DFT results

silver cluster containing 5 atoms, supported on rhodium(111), most stable 3D or vertical isomer by GGA-PBEsol -> shortest Ag-Ag distance in the cluster 2.74 Å, d_min to surface Rh 2.70 Å, total Bader charge of the cluster 0.25 e, cluster net spin magnetic moment from Hirshfeld analysis 0.0 Bohr magnetons, cluster–support adhesion energy, E_adh (gas-phase cluster fixed in the adsorbed geometry as reference, positive for binding) 7.90 eV